{"formula": "BaSr2O3", "sg": "P-3m1, trigonal", "xc": "r2SCAN", "shear modulus (Hill average) [GPa]": 50.50, "Young's modulus (Hill average) [GPa]": 126.8, "elastic constant C11 [GPa]": 150.4, "elastic constant C12 [GPa]": 51.53, "elastic constant C13 [GPa]": 55.44}
{"formula": "ZnAl2GeN4", "sg": "Pm", "xc": "GW (G₀W₀@r2SCAN)", "calculated smallest direct gap [eV]": 3.380}
{"formula": "SrClBr", "sg": "R-3m, rhombohedral", "xc": "r2SCAN", "lowest optical phonon at the zone centre (negative if imaginary) [cm⁻¹]": 60.61}
{"formula": "VMg3Se4", "sg": "P-43m", "xc": "PBEsol", "remark": "without LO-TO splitting", "top optical phonon [cm⁻¹]": 312}
{"formula": "IrAgCu2", "sg": "P2/m, monoclinic", "xc": "r2SCAN", "energy of formation [eV per atom]": 0.24}
{"formula": "Mg3GeO", "sg": "Pm-3m", "xc": "rev-vdW-DF2", "volume [Å³ per atom]": 15.0}
{"formula": "Ca4ZnSe5", "sg": "R-3m, rhombohedral", "xc": "HSE06", "calculated band gap [eV]": 2.90}
{"formula": "Lu2O2Te", "sg": "P-3m1", "case": "+0.5% biaxial strain in the (10-10) plane", "xc": "r2SCAN+D4", "energy relative to the unstrained cell [meV/atom]": 0.610, "mean in-plane stress, positive in tension [GPa]": 1.097}
{"formula": "C6Br4O6Ru2", "sg": "C2/m", "case": "at 0.5 GPa", "xc": "DSH", "calculated smallest direct gap [eV]": 5.217}
{"formula": "Al4P3N", "sg": "R3m, rhombohedral", "xc": "HSE06", "mean electron mass [electron masses]": 0.23}
{"formula": "CuHg2AlTeS3", "sg": "P1, triclinic", "xc": "r2SCAN", "energy of formation [eV per atom]": -0.51}
{"formula": "VRh3", "sg": "Pm-3m", "xc": "r2SCAN", "energy of formation [eV per atom]": -0.42}